BaGeAs2O8 (C2/m, #12), biaxially strained by -1% in the (001) plane
functional: SevenNet-l3i5+D3(BJ) (machine-learned potential)
volume: 14 Å³/atom

Zn2Li2RbCsO4 (C222, #21), +2% uniaxial deformation along [001]
functional: MACE-MPA-0 (machine-learned potential)
volume: 16 Å³/atom

Al2Ru (I4/mmm, #139)
functional: HISS
volume: 13 Å³/atom

Cd8S2Te5Se (P1, #1)
functional: SevenNet-l3i5 (machine-learned potential)
volume: 33 Å³/atom

CuAgMnSiTe4 (I-4)
functional: PET-OMat-S (machine-learned potential)
volume: 29 Å³/atom

TiNi5 (Cmmm)
functional: EAM (force field)
volume: 12 Å³/atom

GeSi2 (I-4m2, #119)
functional: Tersoff (force field)
volume: 21 Å³/atom

InKCl3 (R3, #146), biaxially strained by +1% in the (0001) plane
functional: PET-OMAD-S (machine-learned potential)
volume: 31 Å³/atom

Si2GeO6 (Cc, #9)
functional: r2SCAN
volume: 13 Å³/atom

Li2H4O2BrI (Pmm2), -0.5% uniaxial strain along [001]
functional: PBEsol
volume: 14 Å³/atom

In4GaAs3N2 (Imm2, #44)
functional: Hartree-Fock
volume: 22 Å³/atom

GaYO3 (Pcca, #54)
functional: r2SCAN
volume: 13 Å³/atom

ZrCa6Se8 (Fm-3m, #225)
functional: PBEsol
volume: 26 Å³/atom

AuTiCl6 (P-1, #2)
functional: HSE06+D3(BJ)
volume: 23 Å³/atom

GaBAs2 (R3m)
functional: PBEsol
volume: 18 Å³/atom

HgAu2Pt (Cmm2, #35)
functional: HISS
volume: 18 Å³/atom

Hg2Tl2RbCsS4 (P2, #3), biaxially strained by -0.5% in the (001) plane
functional: PBEsol
volume: 33 Å³/atom

Ga4Co3Fe (P4/mmm, #123)
functional: HSE06
remark: doubtful: the cell isn't fully relaxed
volume: 13 Å³/atom

ordered AlP0.6Sb0.4 (I-4m2, #119)
functional: r2SCAN+D4
volume: 24 Å³/atom

Sn2SeS3 (C2)
functional: r2SCAN+rVV10
remark: doubtful: it relaxed to a cell whose proportions differ from the given one's by over 8%
volume: 28 Å³/atom

CuNb (P2/m, #10)
functional: r2SCAN
volume: 15 Å³/atom

Mg2SiSe4 (I-42m, #121)
functional: r2SCAN+D4
volume: 27 Å³/atom

Al2Ga2N3P (P3m1, #156)
functional: LDA
volume: 13 Å³/atom

Al3P2As (Imm2)
functional: optB88-vdW
volume: 22 Å³/atom